First-principles data

Q: What does PBEsol ΔSCF on r2SCAN+rVV10 geometries give for a C atom (bonded to 2 H, C and Ru; one of 2 alike) of intact adsorbed tricarbonyl(2,3-dimethylbutadiene)ruthenium on bare Mo(110) (coverage 0.89 per nm²) (remark: its lab check passed, but had no case like this; at best metastable, as a reacted form is lower)?
A: The core-level C 1s binding energy (from the Fermi level, calibrated to one measured line) is 283.82 eV.

Q: What does PBEsol ΔSCF on r2SCAN+rVV10 geometries give for a C atom (in a molecule with no bond to the surface; bonded to 2 H, C and Ru; one of 2 alike) of intact adsorbed (2,4-dimethylpentadienyl)(ethylcyclopentadienyl)ruthenium on amorphous SiO2 with 4.1 OH per nm² (coverage 0.69 per nm²) (remark: its lab check passed, but had no case like this; one small patch, and a learned potential made the glass; the surface is metastable, as it has a lower form)?
A: The core-level C 1s binding energy (from the vacuum level of the adsorbate-free surface, calibrated to one measured line) is 289.33 eV.

Task: estimate the RPBE ΔSCF on r2SCAN+rVV10 geometries result for a C atom (bonded to 2 H and 2 C; 1.9 Å above the adsorbate-free surface's top heavy atom) of intact adsorbed butanal on Ru(0001), with a quarter layer of O in hcp hollows (2×2) (coverage 0.99 per nm²) (remark: its lab check passed, but had no case like this).
Answer: core-level C 1s binding energy (from the Fermi level, calibrated to one measured line) 284.32 eV

Q: What does PBEsol ΔSCF on r2SCAN+rVV10 geometries give for a C atom (bonded to O and 2 C, and to Ir of the surface; C-O 1.39 Å, C-C 1.49 to 1.53 Å, C-surface Ir 2.15 Å) of intact adsorbed hexafluoroacetylacetone (enol) on bare Ir(111) surface (adsorbed at an areal density of 0.98/nm²) (remark: its lab check passed, but had no case like this)?
A: The core-level C 1s binding energy (from the Fermi level, calibrated to one measured line) is 285.52 eV.

Q: What does HSE06 ΔSCF on r2SCAN+rVV10 geometries give for a C atom (bonded to 3 H and C; 0.6 Å above the adsorbate-free surface's top heavy atom) of intact adsorbed acetylacetone (enol) on am-Al2O3 with a surface OH concentration of 7.2 per nm² (adsorbed at an areal density of 0.90/nm²) (remark: one small patch, and a learned potential made the glass; the surface is metastable, as it has a lower form)?
A: The core-level C 1s binding energy (from the vacuum level of the adsorbate-free surface, calibrated to one measured line) is 290.46 eV.

Q: What does PBEsol ΔSCF on r2SCAN+rVV10 geometries give for a C atom (bonded to 2 H, C and Ga, and to Hf of the surface) of intact adsorbed GaEt3 on HfO2(-111) (monoclinic, clean surface) (adsorbed at an areal density of 0.76/nm²) (remark: its lab check passed, but had no case like this)?
A: The core-level C 1s binding energy (from the vacuum level of the adsorbate-free surface, calibrated to one measured line) is 288.86 eV.

Task: estimate the PBEsol ΔSCF on r2SCAN+rVV10 geometries result for a C atom (bonded to 3 H and C; one of 3 alike) of gaseous tert-butanol (tBuOH) (molecule in vacuo).
Answer: core-level C 1s binding energy (from the vacuum level, calibrated to one measured line) 290.55 eV and core-level C 1s binding-energy shift (relative to C bonded to 4 H in gaseous CH4) -0.29 eV

Task: estimate the PBEsol ΔSCF on r2SCAN+rVV10 geometries result for a C atom (bonded to 3 H and C; one of 4 alike) of intact adsorbed SiH3(NiPr2) on clean Si(100)-p(2×2) with buckled dimers (adsorbed at an areal density of 0.85/nm²) (remark: its lab check passed, but had no case like this; at best metastable, as a reacted form is lower).
Answer: core-level C 1s binding energy (from the vacuum level of the adsorbate-free surface, calibrated to one measured line) 289.86 eV

Task: estimate the PBEsol ΔSCF on r2SCAN+rVV10 geometries result for a C atom (bonded to 3 H and C) of intact adsorbed BuNH2 on amorphous Si3N4 with 4.3 NH2 and 4.3 NH per nm² (coverage 0.86 per nm²) (remark: its lab check passed, but had no case like this; one small patch, and a learned potential made the glass; the surface is metastable, as it has a lower form; a bond of the surface opens).
Answer: core-level C 1s binding energy (from the vacuum level of the adsorbate-free surface, calibrated to one measured line) 290.05 eV